Cs₂CuF₆ (Fm3̄m) by TPSS (remark: doubtful: the average over energy may be far from the value at the Fermi level itself, and can even change the other way) → density of states within about 0.4 eV of the Fermi energy 0.317 states/eV per atom, spin polarization near the Fermi level 95.32 %
Zn₂SeTe (R3m) by PET-MAD-S 1.6+D3(BJ) (machine-learned potential) → mean atomic volume 25.1 A^3/atom
face-centered cubic cobalt, (001) slab, 8.8 Å thick layer by WC → density of states within about 0.2 eV of the Fermi energy 1.207 states/eV per atom, spin polarization near the Fermi level -74.56 %, largest atomic spin magnetic moment 1.870 Bohr magnetons
Au, (111) film, about 12 Å thick by AM05 → density of states within about 0.2 eV of the Fermi energy 0.301 states/eV per atom
BaCa₅ (C2/m), (010) slab, 12.0 Å thick layer by DFT-r2SCAN → surface energy σ 0.56 J/m²
TiNbC₂ (R3̄m), (112̄0) slab, 4.6 Å thick layer by rSCAN → workfunction 3.95 eV
Si₇C (R3), As on the C site, 1/4 substitution by RPBE → density of states within about 0.4 eV of the Fermi energy 0.188 states/eV per atom
Al₅GaSe₄S₂, two-dimensional crystal by DFT (LDA) → calculated bandgap energy 2.02 eV